We ran GW (G₀W₀@PBE) on fluorite-type mercuric fluoride and found that its computed band-gap energy is 2.58 eV.